$\mathrm{V_{O}}$ in tetragonal rutile SnO$_2$ (M$_{tot}$ = 0 μ_B at q = +2, M$_{tot}$ = 1 μ_B at q = +1) was studied in HSE06 (remark: such energies were too low in their lab check), where its vertical photoionization energy for electron emission from charge state +1 equals 1.35 eV and its photon energy of vertical emission on hole capture at charge +1, if radiative equals 1.51 eV.

Within LAK on r2SCAN geometries, a Ga atom (bonded to 4 O; 3.80 Å from the defect) at an O vacancy (charge 0; the missing O was bonded to 3 Ga; nearest metals Ga at 1.3 Å, Ga at 1.4 Å, Ga at 3.0 Å, Ga at 3.2 Å and Ga at 3.5 Å) in amorphous Ga-Zn oxide (Ga:Zn = 5:1) (remark: such values missed their lab check; a learned potential made the glass; includes a lasting rearrangement of the glass) is found to have a ⁷¹Ga C_Q of 12.3 MHz.

Within DD-PBE0, interstitial H in amorphous In-Sn-O with an In/Sn atomic ratio of 1/1 (remark: a learned potential made the glass; not checked against measurements) is found to have a σ of the lowest one-hop proton barrier to another O over sites, charge +1 of 0.37 eV.

water-induced Si–Br bond scission in the Si(SiH$_3$)$_3$–Br cluster model of post-halogen-etch Si in aqueous media (+4 explicit H2O, pure H2O, associative) was studied in r2SCAN-D4/SMD//B3LYP-D4 (remark: this method missed its lab check; rough, as its top isn't a saddle), where its ΔG‡(25 °C, largest rise from reactants or any earlier minimum) equals 37.9 kJ/mol and its log10 of the Eyring rate constant per bond (s⁻¹) in pure water at 25 °C equals 6.2.

Cr_Si at a Lomer edge dislocation in Si in Fd$\bar{3}$m (Burgers vector 1/2⟨110⟩, line along ⟨110⟩, glide plane (001), core structure: 5/7 ring, one defect per 15.4 Å of line) was studied in r2SCAN (remark: the crystal between the cell's cores is strongly sheared), where its Cr nearest-neighbour distance at the dislocation core (q = -1) equals 2.51 Å, its Löwdin charge on Cr at the dislocation core in charge state -1 equals 0.81 e, its m$_{Hirshfeld}$(Cr) at the dislocation core, q = -1 equals 3.40 μ_B, its distance of the lowest-energy site from the dislocation core centre, charge state -1 equals 2.9 Å and its excess Voronoi volume of its most stable site in the clean dislocation core, for charge state -1 equals 20.7 %.

The ligand transfer F* + B(CH3)3 → CH3* + BF(CH3)2, which hands CH3 to a top Al atom (originally bonded to 2 O and 2 F) on amorphous Al$_2$O$_3$ (7.2 F nm⁻²) (1.11 nm² surface cell) was studied in r2SCAN+rVV10 (remark: not checked against measurements; one patch of a glass that a learned potential made; the surface is metastable, as it has a lower form), where its energy of the most strongly bound state found relative to the separated reactants equals -0.63 eV and its E(separated products) − E(most strongly bound state found) equals 0.90 eV.

the gas-phase dissociative ionization e⁻ + Mn(iPr-amd)2 → Mn(iPr-amd) + iPr-amd⁺ (rearranged) + 2 e⁻ (iPr-amd: N,N'-diisopropylacetamidinato) was studied in ωB97M-V//ωB97X-D3(BJ) (remark: not checked against measurements), where its thermodynamic energy threshold E$_{thr}$ at 0 K equals 9.71 eV.

Within DD-r2SCAN, $\mathrm{Si_{As}}$–$\mathrm{V_{As}}$ in zinc-blende GaAs (M$_{tot}$ = 0 μ_B at q = 0, M$_{tot}$ = 1 μ_B at q = -1) (remark: one charge is never the lowest (negative U); other motions may carry the capture; such barriers missed their lab check, and real ones can be far lower) is found to have a ΔE$_b$ for h⁺ capture (Marcus), initial charge state -1 of 0.22 eV.

Si substituting for C close to the interface between SiO$_2$ and 4H-SiC(1$\bar{1}$00) (on the 4H-SiC side, 0.7 Å from interface 1, site with 4 Si nearest neighbors) was studied in HSE06 (remark: one site in one model; includes a wider rearrangement of the stack; this method missed its lab check; includes rebonding), where its ε$_{vert}$(+2 → +1) − E$_{VBM}$ of 4H-SiC equals 1.65 eV, its energy gained by relaxing the defect in charge state +1 from the geometry of charge state +2 equals 1.01 eV, its ε$_{vert}$(+1 → +2) − E$_{VBM}$ of 4H-SiC equals -0.12 eV, its energy gained by relaxing the defect in charge state +2 from the geometry of charge state +1 equals 0.77 eV and its ΔQ = (Σ m$_i$ ΔR_i²)^½ between charge states +2 and +1 equals 2.1 amu^½ Å.

the niobium boride Nb$_5$B$_6$ in Cmmm (cell chosen so that a < b) was studied in r2SCAN (remark: not checked against measurements), where its (ħω_p,a)² equals 27.6 eV², its ħ²ω_p² (Drude, E ∥ b) equals 25.9 eV² and its squared Drude plasma frequency (ħω_p)² along c equals 22.8 eV².

Within RPBE//rev-vdW-DF2, the step TiF$_4$* + Al* → TiF$_3$* + AlF* on Al-terminated Al$_3$Ti(110) at a pre-existing Al coverage of 17.1 per nm² (surface cell area 1.4 nm²) (remark: a structure isn't fully relaxed; the surface itself rearranges; the clean surface's value is doubtful; the barrier may be too low, as DFT didn't follow the whole path; DFT didn't follow the whole path; it binds differently on the clean surface; the top lies below the separated reactants or products) is found to have a TS energy shift, covered minus clean surface, gas-referenced of 0.89 eV.

Within ωB97X-D3(BJ), the gas-phase product complex of the ligand metathesis Co(acac)2 + BCl$_3$ → Co(acac)Cl + BCl$_2$OC(CH$_3$)(CHC(CH$_3$)(O)) (quartet; acac: acetylacetonate) is found to have a S − ΣS(free reactants) at 298 K, 1 bar of -168.5 J/(mol K), a Co–Cl distance for the extra bond between the two reactants of 2.41 Å, a bond order (Mayer) of the additional Co···Cl bonding interaction between the reactants of 0.43, a q$_{Hirshfeld}$ (first reactant fragment) of 0.40 e and an α minus β electron population on the first reactant's atoms of 2.85.

the aqueous reaction HF + C6H5F3Si (SMILES F[Si](F)(F)c1ccccc1) → SiF4 + C6H6 (SMILES c1ccccc1) (pure water as a continuum only, non-dissociated solutes at 1 mol/L) was studied in LC-ωPBE-D3(BJ)/SMD//B3LYP-D4 (remark: checked against only a few measurements; the continuum hydrates HF too weakly), where its reaction free energy at 25 °C equals -104.5 kJ/mol.

An N atom (in C12H29N3Ta; bonded to C and Ta) of the adsorbed product of the step O-H* + Ta(NtBu)(NEt2)3 → O-Ta(NtBu)(NEt2)2* + HNEt2 on hydroxylated monoclinic ZrO$_2$(001) surface (7.5 bridging OH/nm²) (coverage 0.93 × 10¹⁴ cm⁻²) was studied in r2SCAN on r2SCAN+rVV10 geometries (remark: the product may have lower forms), where its Q$_{Bader}$ of N (ground state) equals -1.23 e, its Bader charge on core-ionised N, counting the hole's positive charge equals -1.12 e and its adsorbate Bader electron gain in the core-hole state (overstates charge transfer) equals 0.21.

Within PBEsol, perovskite SrTiO3 with 4 Ca for Sr and 4 Hf for Ti in 8 formula units (one quasi-random cell, stress-free, space group P1, pseudocubic axes a ≤ b ≤ c) (remark: not checked against measurements; the perovskite cell's tilts and polarity may come from its cation order) is found to have a mean interoctahedral B–X–B bond angle of 155.3 ° and a max(abs(α − 90°), abs(β − 90°), abs(γ − 90°)) of 0.7 °.

Within rev-vdW-DF2, the band of the symmetric N-C stretch of CH3 bonded to N (mixed with the rock of CH3 bonded to N; 3 modes per cell) at the reacting site after the step B-O-H* + Hf(NMe2)4 → B-O-Hf(NMe2)3* + HNMe2 (earlier: BCl3 binds at O-H and loses Cl as HCl, then H2O replaces the grafted group's Cl with OH, releasing HCl (twice)) on α-cristobalite SiO$_2$(101) surface with 4.9 single silanol groups per nm² (cell area 1.6 nm²) (remark: such values missed their lab check in r2SCAN+rVV10; the product may have lower forms) is found to have an intensity-weighted ⟨ν̃_harm⟩ of 943 cm^-1.